compound  system  method  remark  0 K bond dissociation energy [eV]
reaction SeH(SH)(g) → SeH(g) + SH(g)  -  r²SCAN-D4//ωB97X-D3(BJ)  not checked against measurements  2.34
gas-phase dissociation PMe → P + CH3  -  r²SCAN-D4//ωB97X-D3(BJ)  not checked against measurements  2.68
gas-phase dissociation MoCp2Cl → MoCp2 + Cl  -  B2GP-PLYP-D3(BJ)//ωB97X-D3(BJ)  not checked against measurements  3.63
reaction Zr(OH)$_4$(g) → Zr(OH)$_3$(g) + OH(g)  -  ωB97M-V//ωB97X-D3(BJ)  not checked against measurements  5.39
gas-phase dissociation InMe(NEt2) → InMe + NEt2  -  ωB97M-V//ωB97X-D3(BJ)  not checked against measurements  1.02
Cl atom loss from gaseous NClBr$_2$ to form NBr$_2$  -  B2GP-PLYP-D3(BJ)//ωB97X-D3(BJ)  not checked against measurements  1.55
H atom loss from gaseous TeHCl to form TeCl  -  ωB97M-V//ωB97X-D3(BJ)  not checked against measurements  2.54
gas-phase VCl homolysis to V and Cl  -  ωB97M-V//ωB97X-D3(BJ)  not checked against measurements; a ground state's spin is unsure  4.27
gas-phase dissociation C3H8 → iPr + H  parent molecule: propane  B2GP-PLYP-D3(BJ)//ωB97X-D3(BJ)  not checked against measurements  4.06
F atom loss from gaseous GaF$_3$(C$_2$H$_4$) to form GaF$_2$(C$_2$H$_4$)  -  ωB97M-V//ωB97X-D3(BJ)  not checked against measurements  5.28
gas-phase dissociation SiMe2Br2 → SiMe2Br + Br  -  B2GP-PLYP-D3(BJ)//ωB97X-D3(BJ)  not checked against measurements  4.11
gas-phase dissociation InMe3(OMe2) → InMe2(OMe2) + CH3  -  B2GP-PLYP-D3(BJ)//ωB97X-D3(BJ)  not checked against measurements  2.77